HSE06 predicts that Cl1 Fe2 I1 S2 (space group Pmm2, No. 25) (remark: doubtful) has a theoretical band-gap energy of 0.65 eV.
SevenNet-0 (machine-learned potential) gives Ba2 O6 Ru1 Zn1 (space group Fm-3m, No. 225) (remark: not the ground state) a cell volume per atom of 13.7 Å^3/atom.